Computed values

MgPd<sub>3</sub> (Fmmm, orthorhombic) by PET-OMAD-S (machine-learned potential) → bulk modulus 156 GPa
Al<sub>3</sub>Co<sub>2</sub> (P-3m1, trigonal) by PBEsol → V/N 13.3 Å³ per atom
TaPd3 (P63/mmc), (10-11) surface, 13.2 Å film by r²SCAN → vacuum work function 4.19 eV
kesterite SnZnCuAgSe<sub>4</sub>, Sn-site Ge (Ge<sub>Sn</sub>), 1 out of 4 by HSE06 → calculated E<sub>gap</sub> (HOMO-LUMO) 0.930 eV
Ga<sub>6</sub>Cu<sub>6</sub>Zr (C2/m, monoclinic), neutral Ga vacancy (V<sub>Ga</sub>) (site 2 of 3), 26-atom supercell, elemental reference states by PBEsol → defect formation energy 1.61 eV
Zn<sub>2</sub>Sn<sub>3</sub>MgO<sub>6</sub> (Cm, monoclinic), neutral Sn vacancy (V<sub>Sn</sub>) (site 1 of 3), 24-atom supercell, elemental reference states by r2SCAN+rVV10 → defect formation energy 5.24 eV
Co<sub>11</sub>Ir<sub>3</sub> (P-6m2, hexagonal), Co-site Au (Au<sub>Co</sub>) (site 5 of 6), doped with 2.27% gold by PBEsol → lattice parameter a 2.576 angstrom, c-axis length 28.16 angstrom, average distance from the dopant site to its 12 nearest neighbors 2.561 angstrom, change in average atomic volume 1.032 %
NbCoP (Pnma), (100) surface, 12.1 Å film by r²SCAN → vacuum work function 4.74 eV